{"compound": "CdMnO2", "space_group": "R-3m", "system": "-2.4% biaxial strain in the (0001) plane", "method": "AM05", "avg. Fermi velocity vF [10⁵ m/s]": 2.389, "highest spin magnetic moment among all atomic sites [μB]": 4.074}
{"compound": "BAl5As6", "space_group": "Pmm2", "method": "HSE06@PBE", "computed smallest direct gap [eV]": 1.599}
{"compound": "WSiAs", "space_group": "#129", "method": "PET-OMAD-S (machine-learned potential)", "bulk modulus B0 [GPa]": 178}
{"compound": "Sn5Ge6Si3", "space_group": "R3m", "method": "GFN1-xTB (tight binding)", "remark": "without LO-TO splitting", "highest phonon wavenumber at q = 0 (without LO–TO splitting) [cm-1]": 365}